InGaAl8As4Sb6 (Pm) by HSE06 (remark: doubtful: it includes the strain energy of another functional's geometry) -> energy of mixing from InAl4As2Sb3 and GaAl4As2Sb3 in the R3m structure -0.085 meV/atom